formula; symmetry; system; theory; IP [eV]; measured
orthorhombic SeZn; Pmmn, orthorhombic; (100) surface plane, 6.0 Å slab; r²SCAN; 6.19; SeZn (F-43m): ionisation energy 6.82 eV (vacuum-cleaved surface)
F6PbZr; -; (110) film, t ≈ 9 Å, outermost F atoms replaced with H; r²SCAN; 6.29; -